Calculated properties

gaseous SiMe3(nBu), name: butyltrimethylsilane
functional: binary-encounter-Bethe (BEB) theory on Hartree-Fock orbitals with an ωB97M-V threshold
remark: this method missed its lab check
σ_max (total electron-impact ionization): 22.6 Å²

gaseous SnH2, name: tin dihydride
functional: binary-encounter-Bethe (BEB) theory on G0W0 levels//ωB97X-D3(BJ)
remark: this method missed its lab check
σ_max (total electron-impact ionization): 5.98 Å²

gaseous GeH2(NH3), name: amminedihydridogermanium
functional: binary-encounter-Bethe (BEB) theory on G0W0 levels//ωB97X-D3(BJ)
remark: this method missed its lab check
σ_max (total electron-impact ionization): 8.85 Å²

gaseous MoCp(OMe), name: (cyclopentadienyl)(methoxo)molybdenum
functional: binary-encounter-Bethe (BEB) theory on G0W0 levels//ωB97X-D3(BJ)
remark: not checked against measurements
σ_max (total electron-impact ionization): 24.6 Å²
electron energy at the ionization cross section maximum: 70 eV

gaseous AlMe, name: methylaluminium
functional: binary-encounter-Bethe (BEB) theory on Hartree-Fock orbitals with an ωB97M-V threshold
remark: this method missed its lab check
σ_max (total electron-impact ionization): 7.22 Å²

gaseous GaCp, name: (cyclopentadienyl)gallium
functional: binary-encounter-Bethe (BEB) theory on Hartree-Fock orbitals with an ωB97M-V threshold
remark: this method missed its lab check
σ_max (total electron-impact ionization): 14.2 Å²

gaseous SiPhF2, name: difluoro(phenyl)silicon
functional: binary-encounter-Bethe (BEB) theory on Hartree-Fock orbitals with an ωB97M-V threshold
remark: this method missed its lab check
σ_max (total electron-impact ionization): 16.0 Å²

gaseous Al(iBu)Cl2, name: dichloro(isobutyl)aluminium
functional: binary-encounter-Bethe (BEB) theory on G0W0 levels//ωB97X-D3(BJ)
remark: this method missed its lab check
σ_max (total electron-impact ionization): 21.0 Å²

gaseous CF2BrCF2Br, name: 1,2-dibromotetrafluoroethane
functional: binary-encounter-Bethe (BEB) theory on G0W0 levels//ωB97X-D3(BJ)
remark: this method missed its lab check
σ_max (total electron-impact ionization): 15.0 Å²

gaseous SeH(NHtBu), name: (tert-butylamido)hydridoselenium
functional: binary-encounter-Bethe (BEB) theory on G0W0 levels//ωB97X-D3(BJ)
remark: this method missed its lab check
σ_max (total electron-impact ionization): 19.0 Å²

gaseous SiMeI, name: iodo(methyl)silicon
functional: binary-encounter-Bethe (BEB) theory on G0W0 levels//ωB97X-D3(BJ)
remark: this method missed its lab check
σ_max (total electron-impact ionization): 12.8 Å²

gaseous SnMeCl3, name: trichloro(methyl)tin
functional: binary-encounter-Bethe (BEB) theory on Hartree-Fock orbitals with an ωB97M-V threshold
remark: this method missed its lab check
σ_max (total electron-impact ionization): 15.0 Å²

gaseous Mo(MeCp)(CO), name: carbonyl(methylcyclopentadienyl)molybdenum
functional: binary-encounter-Bethe (BEB) theory on G0W0 levels//ωB97X-D3(BJ)
remark: not checked against measurements; a ground state's spin is unsure
σ_max (total electron-impact ionization): 26.2 Å²
electron energy at the ionization cross section maximum: 70 eV

gaseous InCl(AsH3), name: (arsine)chloroindium
functional: binary-encounter-Bethe (BEB) theory on G0W0 levels//ωB97X-D3(BJ)
remark: this method missed its lab check
σ_max (total electron-impact ionization): 14.0 Å²

gaseous Sc(vinyl)3, name: trivinylscandium
functional: binary-encounter-Bethe (BEB) theory on G0W0 levels//ωB97X-D3(BJ)
remark: not checked against measurements
σ_max (total electron-impact ionization): 20.2 Å²
electron energy at the ionization cross section maximum: 70 eV

gaseous Si(O)MeCl, name: chloro(methyl)oxosilicon
functional: binary-encounter-Bethe (BEB) theory on Hartree-Fock orbitals with an ωB97M-V threshold
remark: this method missed its lab check
σ_max (total electron-impact ionization): 9.71 Å²

gaseous TiCl3(OMe), name: trichloro(methoxo)titanium
functional: binary-encounter-Bethe (BEB) theory on G0W0 levels//ωB97X-D3(BJ)
remark: not checked against measurements
σ_max (total electron-impact ionization): 18.1 Å²
electron energy at the ionization cross section maximum: 74 eV

gaseous Sc(vinyl)Cl2, name: dichloro(vinyl)scandium
functional: binary-encounter-Bethe (BEB) theory on G0W0 levels//ωB97X-D3(BJ)
remark: not checked against measurements
σ_max (total electron-impact ionization): 15.6 Å²
electron energy at the ionization cross section maximum: 70 eV

gaseous NHtBu, name: tert-butylaminyl radical
functional: binary-encounter-Bethe (BEB) theory on G0W0 levels//ωB97X-D3(BJ)
remark: this method missed its lab check
σ_max (total electron-impact ionization): 13.8 Å²

gaseous B(CH2SiMe3)Cl2, name: dichloro(trimethylsilylmethyl)borane
functional: binary-encounter-Bethe (BEB) theory on Hartree-Fock orbitals with an ωB97M-V threshold
remark: this method missed its lab check
σ_max (total electron-impact ionization): 21.7 Å²

gaseous As(SH), name: (sulfanyl)arsenic
functional: binary-encounter-Bethe (BEB) theory on Hartree-Fock orbitals with an ωB97M-V threshold
remark: this method missed its lab check
σ_max (total electron-impact ionization): 8.20 Å²

gaseous SbH2(NiPr2), name: (diisopropylamido)dihydridoantimony
functional: binary-encounter-Bethe (BEB) theory on G0W0 levels//ωB97X-D3(BJ)
remark: this method missed its lab check
σ_max (total electron-impact ionization): 25.9 Å²

gaseous SiCl2(PMe3), name: dichloro(trimethylphosphine)silicon
functional: binary-encounter-Bethe (BEB) theory on Hartree-Fock orbitals with an ωB97M-V threshold
remark: this method missed its lab check
σ_max (total electron-impact ionization): 21.6 Å²

gaseous Ti(SiH3)(NMe2)3, name: tris(dimethylamido)(silyl)titanium
functional: binary-encounter-Bethe (BEB) theory on Hartree-Fock orbitals with an ωB97M-V threshold
remark: not checked against measurements
σ_max (total electron-impact ionization): 30.8 Å²
electron energy at the ionization cross section maximum: 74 eV